Ta4CrMn [P4/mmm] | DFT-PBEsol | density of states within about 0.4 eV of the Fermi level: 0.772 states/eV per atom
rhombohedral Pd6Ag2Cu3 [R-3m] | r²SCAN-L | density of states within about 0.4 eV of the Fermi level: 0.736 states/eV per atom